| crystal | space group | system | theory | substitution energy [eV] |
|---|---|---|---|---|
| Pt$_{3}$Al | I4/mcm | Ta on the Pt site (Ta$_{\mathrm{Pt}}$) (site 1 of 2), site fraction 1/24 | DFT-PBEsol | -0.42 |